First-principles data

At the DFT-r2SCAN level, C6 Si3 Ta1 Zr2 [P3m1] shows an E_form of -0.11 eV per atom.